Calculated properties

ordered Zr0.5Ti2.5Sn [I4/mmm]
functional: HSE06
remark: doubtful: the cell and its end members may not have kept one structure
excess enthalpy over a mechanical mixture of Pm-3m Ti3Sn and Pm-3m Zr3Sn: 26.89 meV per atom

Zr2TiSn [P4/mmm]
functional: PBEsol
remark: doubtful: the cell and its end members may not have kept one structure
excess enthalpy over a mechanical mixture of Pm-3m Ti3Sn and Pm-3m Zr3Sn: 15.63 meV per atom